Simulation summary

Q: What does HISS give for a Si dangling bond (backed by three Si) with P in place of the Si near the interface of nitrided SiO2 on Si(001) (1.4 Å into the Si from interface 1) (remark: one site in one model; not checked against measurements)?
A: The passivation reaction energy (negative if exothermic) exchanging atoms with black P and Si (Fermi level at mid-gap of Si) is -1.51 eV.

Task: estimate the r²SCAN result for P in the Si dangling-bond site backed by two Si and one O, near the interface between HfSiO₄ and Si(001) (0.7 Å into the Si from interface 1, the upper (001) face of Si against HfSiO4) (remark: one site in one model; not checked against measurements).
Answer: passivation reaction energy (negative if exothermic) exchanging atoms with black P and Si (Fermi level at mid-gap of Si) -0.42 eV